Calculated properties

Formula & Space group & System & Method & Remark & Result & expt. \\
\hline
tantalum germanide (TaGe) & P63/mmc & - & PBEsol & doubtful & density of states within about 0.2 eV of the Fermi level 0.507 states/eV per atom & - \\
indium gallium nitride (InGaN2) & P4/mmm & P = 10 GPa & PBEsol+D3(BJ) & doubtful & density of states within about 0.2 eV of the Fermi level 0.080 states/eV per atom & - \\
cadmium tin oxide (CdSnO2) & P4/nmm & constrained to the MgSnO2 lattice & LDA & - & density of states within about 0.2 eV of the Fermi level 0.193 states/eV per atom & - \\
Cu-Co-Al compound CuCoAl2 & I4/mmm & - & revPBE & - & density of states within about 0.2 eV of the Fermi level 0.508 states/eV per atom & - \\
magnesium indium oxide (MgIn2O4) & I4/mmm & - & rSCAN & - & density of states within about 0.2 eV of the Fermi level 0.065 states/eV per atom & - \\
Mn-Fe-Pt-Ni compound MnFePtNi & Pmmm & under biaxial strain of +2.4% in the (010) plane & PBE & - & density of states within about 0.2 eV of the Fermi level 1.056 states/eV per atom; mean Fermi velocity 2.978 10⁵ m/s; spin polarisation near the Fermi level -41.70 %; largest spin moment on one atom 3.226 μB; energy relative to the unstrained cell 7.521 meV/atom; mean in-plane stress, positive in tension 3.768 GPa & - \\
titanium niobium germanide (TiNbGe2) & Cmmm & under +3.6% shear between [010] and [001] & PBEsol & - & density of states within about 0.2 eV of the Fermi level 0.541 states/eV per atom; energy relative to the unstrained cell 2.198 meV/atom; shear stress 1.266 GPa & - \\
Ni-Ga-Al compound Ni2GaAl3 & Pmmm & P = 3 GPa & PBE & - & density of states within about 0.2 eV of the Fermi level 0.492 states/eV per atom & - \\
tungsten platinum selenide (WPtSe4) & P-3m1 & - & rev-vdW-DF2 & doubtful & density of states within about 0.2 eV of the Fermi level 0.200 states/eV per atom & - \\
strontium titanium niobium oxide (Sr2TiNbO6) & P4/mmm & under uniaxial strain of +1.6% in the [110] direction & PBEsol & - & density of states within about 0.2 eV of the Fermi level 0.193 states/eV per atom; energy relative to the unstrained cell 2.242 meV/atom; uniaxial stress, positive in tension 3.826 GPa & - \\
Ti-Mo-Ru compound TiMoRu2 & P4/mmm & - & AM05 & - & density of states within about 0.2 eV of the Fermi level 0.744 states/eV per atom; mean Fermi velocity 4.368 10⁵ m/s & - \\
MoS3Se3Sn2 & P3m1 & - & LDA (VWN) & doubtful & density of states within about 0.2 eV of the Fermi level 0.213 states/eV per atom & - \\
Fe3Ni2 & P4/mmm & - & revTPSS & - & density of states within about 0.2 eV of the Fermi level 0.649 states/eV per atom; spin polarisation near the Fermi level -48.49 %; largest spin moment on one atom 2.684 μB & Fe0.6Ni0.4 (alloy, Fm-3m): ordered moment 2.44 μB (polycrystal, for Fe, 298 K, disordered, neutron scattering) \\
Mn-Sn compound Mn3Sn & P63/mmc & ferromagnetic order & RPBE & doubtful & density of states within about 0.2 eV of the Fermi level 0.846 states/eV per atom; spin polarisation near the Fermi level 7.33 % & - \\
cadmium mercury sulfide (CdHgS2) & R-3m & - & PBE & - & density of states within about 0.2 eV of the Fermi level 0.262 states/eV per atom; mean Fermi velocity 4.125 10⁵ m/s & - \\
CCrNTi & P4/mmm & under uniaxial strain of -3% in the [100] direction & r²SCAN & not the ground state & density of states within about 0.2 eV of the Fermi level 0.229 states/eV per atom; mean Fermi velocity 3.735 10⁵ m/s; spin polarisation near the Fermi level 51.60 %; largest spin moment on one atom 2.260 μB & - \\
Na2NI & P-6m2 & - & PBEsol & - & density of states within about 0.2 eV of the Fermi level 0.300 states/eV per atom & - \\
Nb-W-Mo compound Nb2W2Mo & C2/m & under biaxial strain of -2% in the (001) plane & LDA & - & density of states within about 0.2 eV of the Fermi level 0.507 states/eV per atom; energy relative to the unstrained cell 14.34 meV/atom; mean in-plane stress, positive in tension -7.026 GPa & - \\
Hf4Zr3Mn & Pmm2 & +3.38% shear strain between [001] and [010] & LDA & - & density of states within about 0.2 eV of the Fermi level 1.073 states/eV per atom; spin polarisation near the Fermi level 4.19 %; largest spin moment on one atom 3.069 μB & - \\
B2 TiRh & Pm-3m & - & PBE & - & density of states within about 0.2 eV of the Fermi level 1.435 states/eV per atom; mean Fermi velocity 3.387 10⁵ m/s & - \\
Co2FP & R-3m & P = 4 GPa & PBE & - & density of states within about 0.2 eV of the Fermi level 0.693 states/eV per atom; mean Fermi velocity 2.694 10⁵ m/s & - \\
thallium iron oxide (TlFeO3) & R-3c & under biaxial strain of -3% in the (10-10) plane & PBE & - & density of states within about 0.2 eV of the Fermi level 0.500 states/eV per atom; spin polarisation near the Fermi level -46.86 %; largest spin moment on one atom 2.624 μB; energy relative to the unstrained cell 16.02 meV/atom; mean in-plane stress, positive in tension -7.493 GPa & - \\
hafnium tin sulfide (HfSnS4) & Cmmm & P = 1.5 GPa & PBEsol & - & density of states within about 0.2 eV of the Fermi level 0.102 states/eV per atom & - \\
hafnium titanium carbide (HfTiC2) & P-6m2 & - & PBE & - & density of states within about 0.2 eV of the Fermi level 0.144 states/eV per atom & - \\